Computed values

compound	theory	remark	result
F-43m ZnSe(110) on Pm-3m CsPbCl3(110)	r²SCAN+rVV10	-	work of separation 0.392 J/m²; shortest distance across 2.40 Å; interface dipole 0.827 eV
tetragonal CuInS₂(110) covered by tetragonal CuGaSe₂(110)	r²SCAN+rVV10	-	work of separation 1.24 J/m²; shortest distance across 2.25 Å; interface dipole 0.00473 eV
tetragonal Ba₃TiS₅(001) covered by cubic Ba₂MgWO₆(100)	r²SCAN+rVV10	-	work of separation 1.72 J/m²; shortest distance across 2.43 Å; interface dipole -0.530 eV
orthorhombic SrGd₂O₄(100) covered by tetragonal ZrSiO₄(100)	r²SCAN+rVV10	-	work of separation 1.14 J/m²; shortest distance across 2.09 Å; interface dipole 2.84 eV
hexagonal AlN(101̄0) covered by orthorhombic FeAl₆(001)	r²SCAN+rVV10	this method failed a lab check: work of separation	work of separation 1.97 J/m²
P-6m2 WN(10-10) on I4/mmm SnF4(001)	r²SCAN+rVV10	this method failed a lab check: work of separation	work of separation 0.389 J/m²
trigonal Ac₂O₃(0001) covered by cubic ThO₂(111)	r²SCAN+rVV10	-	work of separation 2.28 J/m²; shortest distance across 2.43 Å; interface dipole 0.965 eV
tetragonal In₂S₃(001) covered by cubic NaCl(100)	r²SCAN+rVV10	-	work of separation 0.502 J/m²; shortest distance across 2.78 Å; interface dipole -0.781 eV
monoclinic Ga₂Se₃(010) covered by cubic GaP(110)	r²SCAN+rVV10	-	work of separation 1.38 J/m²; shortest distance across 2.32 Å; interface dipole 0.527 eV
P63/mmc Mg(10-10) on R3m GeTe(11-20)	r²SCAN+rVV10	this method failed a lab check: work of separation	work of separation 1.07 J/m²
tetragonal InGaP₂(001) [zincblende (100)] covered by cubic NaCl(100)	r²SCAN+rVV10	-	work of separation 0.518 J/m²; shortest distance across 2.96 Å; interface dipole -1.21 eV
cubic SiGe(110) covered by rhombohedral CuAlO₂(011̄2)	r²SCAN+rVV10	-	work of separation 0.779 J/m²; shortest distance across 1.78 Å; interface dipole -0.549 eV